Simulation summary

With vdW-DF-cx, we obtain for ordered Ge₀.₅Si₀.₅O₂ [P6₃] (ε_biax = -2% in the (0001) plane) a computed band gap of 4.2 eV.

With GGA-PBE, we obtain for Pd3Ni3GeSi2 [P-6] (+0.8% biaxial strain in the (0001) plane) a computed band gap of 0.0 eV.

In the lab, Nb3Ga (phase not stated) shows a band gap of 0 eV (a metal, no gap). Calculations on Nb₃Ga [Pm-3m] with GGA-PBEsol yield a computed band gap of 0.0 eV.

In experiments on BP (zinc blende, F-43m), the band gap is 2.0 eV. With LDA (VWN), we obtain for wurtzite BP [P63mc] a computed band gap of 1.0 eV.